Simulation summary

1. Fe-Sn compound Fe5Sn (space group Cmmm): r2SCAN meta-GGA mean Bader charge (Fe) 0.02 e, mean Bader charge (Sn) -0.09 e
2. cesium ruthenium oxide (Cs4RuO5) (space group C2): r2SCAN meta-GGA mean Bader charge (Cs) 0.83 e, mean Bader charge (Ru) 2.12 e, mean Bader charge (O) -1.09 e
3. CoTi6N3 (space group P21/m): r2SCAN meta-GGA mean Bader charge (Co) -1.77 e, mean Bader charge (Ti) 1.25 e, mean Bader charge (N) -1.91 e
4. scandium platinum germanide (ScPt5Ge) (space group P4/mmm): r2SCAN meta-GGA mean Bader charge (Sc) 1.74 e, mean Bader charge (Pt) -0.50 e, mean Bader charge (Ge) 0.78 e
5. sodium palladium phosphide (NaPd4P2) (space group Cmmm): r2SCAN meta-GGA mean Bader charge (Na) 0.83 e, mean Bader charge (Pd) -0.15 e, mean Bader charge (P) -0.11 e
6. C11H12N6O3 (space group Cc): r2SCAN+rVV10 mean Bader charge (C) 0.43 e, mean Bader charge (H) 0.24 e, mean Bader charge (O) -0.58 e, mean Bader charge (N) -0.97 e
7. Rb5AsSe4Cl2 (space group Amm2): r2SCAN+rVV10 mean Bader charge (Rb) 0.83 e, mean Bader charge (As) 0.71 e, mean Bader charge (Se) -0.78 e, mean Bader charge (Cl) -0.86 e
8. Ca-Ag-Ga compound Ca5AgGa4 (space group P4/mmm): r2SCAN meta-GGA mean Bader charge (Ca) 1.31 e, mean Bader charge (Ag) -1.27 e, mean Bader charge (Ga) -1.32 e
9. magnesium rhodium boride (MgRh6B5) (space group C2/m): r2SCAN meta-GGA mean Bader charge (Mg) 1.64 e, mean Bader charge (Rh) -0.32 e, mean Bader charge (B) 0.06 e
10. C10H8O4 (space group P-1): r2SCAN+rVV10 mean Bader charge (C) 0.32 e, mean Bader charge (H) 0.21 e, mean Bader charge (O) -1.22 e
11. TiVWMo (space group F-43m): r2SCAN meta-GGA mean Bader charge (Ti) 1.16 e, mean Bader charge (V) 0.54 e, mean Bader charge (W) -1.00 e, mean Bader charge (Mo) -0.70 e
12. In3O3(PO4) (space group R3m): r2SCAN meta-GGA mean Bader charge (In) 2.01 e, mean Bader charge (P) 3.88 e, mean Bader charge (O) -1.42 e
13. RbCdBrCl2 (space group P4/mmm): r2SCAN+rVV10 mean Bader charge (Rb) 0.89 e, mean Bader charge (Cd) 1.20 e, mean Bader charge (Br) -0.67 e, mean Bader charge (Cl) -0.71 e
14. Mg-Mn-Cu compound MgMnCu4 (space group F-43m): r2SCAN meta-GGA mean Bader charge (Mg) 1.59 e, mean Bader charge (Mn) 0.50 e, mean Bader charge (Cu) -0.52 e
15. tantalum niobium silicide (TaNb2Si6) (space group C222): r2SCAN meta-GGA mean Bader charge (Ta) 0.95 e, mean Bader charge (Nb) 0.90 e, mean Bader charge (Si) -0.46 e
16. strontium copper oxide (SrCu7O12) (space group Im-3): r2SCAN meta-GGA mean Bader charge (Sr) 1.61 e, mean Bader charge (Cu) 1.40 e, mean Bader charge (O) -0.95 e